First-principles data

Compound & Symmetry & Case & Functional & Remark & m$_{h}$* (harmonic average over directions) [m_0] \\
\hline
BiSb3P4Se4 & P1 & - & r2SCAN+D3(BJ) & doubtful & 0.644 \\
orthorhombic ZnSiO$_{3}$ & Pmma, orthorhombic & - & r2SCAN+rVV10 & doubtful & 1.799 \\
BaSrHfS4 & Cmmm & +0.5% biaxial strain in the (001) plane & PBEsol & doubtful & 0.830 \\
LiAlSe₂ & I-42d, no. 122 & - & r²SCAN & - & 0.589 \\
triclinic C$_{9}$H$_{5}$N & P$\bar{1}$, triclinic & at 2 GPa & r2SCAN+D4 & - & 2.932 \\
triclinic C$_{6}$H$_{8}$O$_{4}$ & P$\bar{1}$, triclinic & - & r2SCAN+rVV10 & - & 3.484 \\
monoclinic C$_{6}$H$_{6}$F$_{8}$O$_{6}$ & C2/c, monoclinic & at 2 GPa & rVV10 & - & 2.249 \\
monoclinic Cd$_{3}$Mg$_{3}$SSe$_{5}$ & Cm, monoclinic & - & PBEsol & - & 0.416 \\